Computed values

With DFT-LDA, we obtain for the (010) surface of Hf2Se3 (C2/c) (22.3 Å film) (remark: doubtful: it includes the strain energy of another functional's geometry) a surface energy of 0.81 J/m2.